r²SCAN ΔSCF predicts that an O atom (neighbours In at 2.10 Å (which has 5 O), In at 2.22 Å (6 O), In at 2.28 Å (6 O), In at 2.31 Å (5 O); 2.45 Å from the defect) at an O vacancy holding one H (charge +1; as H on metal; the missing O was bonded to 3 In and 1 Zn; nearest metals In at 1.8 Å, In at 2.0 Å, Zn at 2.2 Å, In at 2.4 Å and In at 3.4 Å) in non-crystalline In-Zn oxide of metal composition In:Zn = 5:1 (remark: not checked against measurements; a learned potential made the glass; includes a lasting rearrangement of the glass; without the cell's charged background, about 0.2 eV higher per unit of positive charge) has a core-level O 1s binding-energy shift (relative to its element's mean in the defect-free film) of 0.02 eV.